Computed values

GGA-PBEsol predicts that perovskite SrTiO3 with 3 Ba for Sr in 4 formula units (lowest arrangement found, (111) film at +2% biaxial strain, space group Pm, pseudocubic axes a ≤ b ≤ c, single domain at 0 K and fixed strain) (remark: the same calculation in r2SCAN+rVV10 missed its lab check; for one orientation of the dopants; the cell is polar, so this may be a frozen ferroelectric's response; r2SCAN+rVV10 missed a lab check of how strain shifts anatase's soft mode; omits the quantum motion that keeps real SrTiO3 non-polar) has a change in out-of-plane polarization from 0 to 1 MV/cm, for the softer sign of the field of 3.98 μC/cm² and an out-of-plane Wst at 1 MV/cm (softer field polarity) of 1.99 J/cm³. r²SCAN+rVV10 with PBEsol's Born charges and ε∞ predicts that rutile TiO2 with 2 Ti replaced by Ga and 1 oxygen vacancy in a supercell of 8 formula units (most stable configuration found, (101)-oriented film coherently strained on RuO2, P1 symmetry, axes of the ideal rutile cell, monodomain, 0 K, fixed strain) (remark: this method missed its lab check; for one orientation of the dopants; r2SCAN+rVV10 missed a lab check of how strain shifts anatase's soft mode; undoped rutile TiO2 comes out much too soft) has a change in out-of-plane polarization from 0 to 1 MV/cm, for the softer sign of the field of 6.86 μC/cm² and an out-of-plane Wst at 1 MV/cm (softer field polarity) of 3.47 J/cm³. LDA predicts that perovskite-type SrTiO3 in which hafnium replaces 1 of the titanium atoms in 4 formula units ((001)-oriented film under -3% epitaxial strain, P4 symmetry, pseudocubic axes a ≤ b, monodomain at 0 K and fixed strain) (remark: the same calculation in r2SCAN+rVV10 missed its lab check; for one orientation of the dopants; the cell is polar, so this may be a frozen ferroelectric's response; r2SCAN+rVV10 missed a lab check of how strain shifts anatase's soft mode; omits the quantum motion that keeps real SrTiO3 non-polar) has a change in out-of-plane polarization from 0 to 1 MV/cm, for the softer sign of the field of 3.58 μC/cm² and an out-of-plane Wst at 1 MV/cm (softer field polarity) of 1.80 J/cm³. LDA predicts that rutile TiO2 with 2 Al for Ti and 1 O vacancy in 16 formula units (lowest arrangement found, (100) film at -1% biaxial strain, space group Cm, the ideal rutile cell's axes, single domain at 0 K and fixed strain) (remark: the same calculation in r2SCAN+rVV10 missed its lab check; the rutile cell can't hold a distortion that may lower it; r2SCAN+rVV10 missed a lab check of how strain shifts anatase's soft mode; undoped rutile TiO2 comes out much too soft) has a change in out-of-plane polarization from 0 to 1 MV/cm, for the softer sign of the field of 6.37 μC/cm² and an out-of-plane Wst at 1 MV/cm (softer field polarity) of 3.12 J/cm³. GGA-PBEsol gives Al/F co-substituted rutile TiO2 (1 Ti-site Al and 1 O-site F per 8 f.u.) (single-domain epitaxial (110) film at 0 K, biaxial strain of 0%, fixed cell, most stable of the arrangements tested, Cm phase, ideal rutile frame with a ≤ b) (remark: the same calculation in r2SCAN+rVV10 missed its lab check; the field probably drives it into or near another form; the cell is polar, so this may be a frozen ferroelectric's response; r2SCAN+rVV10 missed a lab check of how strain shifts anatase's soft mode; undoped rutile TiO2 comes out much too soft) a change in out-of-plane polarization from 0 to 1 MV/cm, for the softer sign of the field of 19.51 μC/cm² and an out-of-plane Wst at 1 MV/cm (softer field polarity) of 9.58 J/cm³. r²SCAN+rVV10 with PBEsol's Born charges and ε∞ predicts that rutile TiO2 with 1 Ti replaced by Al and 1 interstitial hydrogen in a supercell of 8 formula units (most stable configuration found, (101)-oriented film coherently strained on IrO2, P1 symmetry, axes of the ideal rutile cell, monodomain, 0 K, fixed strain) (remark: this method missed its lab check; for one orientation of the dopants; the cell is polar, so this may be a frozen ferroelectric's response; r2SCAN+rVV10 missed a lab check of how strain shifts anatase's soft mode; undoped rutile TiO2 comes out much too soft) has a change in out-of-plane polarization from 0 to 1 MV/cm, for the softer sign of the field of 12.23 μC/cm² and an out-of-plane Wst at 1 MV/cm (softer field polarity) of 6.02 J/cm³. GGA-PBEsol gives r-TiO2 (rutile phase) ((101) film at 0% biaxial strain, space group I212121, the ideal rutile cell's axes, single domain at 0 K and fixed strain) (remark: the same calculation in r2SCAN+rVV10 missed its lab check; its symmetry isn't settled; r2SCAN+rVV10 missed a lab check of how strain shifts anatase's soft mode; undoped rutile TiO2 comes out much too soft) a change in out-of-plane polarization from 0 to 1 MV/cm, for the softer sign of the field of 32.40 μC/cm² and an out-of-plane Wst at 1 MV/cm (softer field polarity) of 10.67 J/cm³. LDA gives rutile TiO2 with 2 Ti replaced by Al and 1 oxygen vacancy in a supercell of 16 formula units (lowest arrangement found, (101) film clamped to the lattice of IrO2, space group Cm, the ideal rutile cell's axes, single domain at 0 K and fixed strain) (remark: the same calculation in r2SCAN+rVV10 missed its lab check; the rutile cell can't hold a distortion that may lower it; functionals give different space groups; for one orientation of the dopants; the cell is polar, so this may be a frozen ferroelectric's response; r2SCAN+rVV10 missed a lab check of how strain shifts anatase's soft mode; undoped rutile TiO2 comes out much too soft) a change in out-of-plane polarization from 0 to 1 MV/cm, for the softer sign of the field of 14.89 μC/cm² and an out-of-plane Wst at 1 MV/cm (softer field polarity) of 6.17 J/cm³.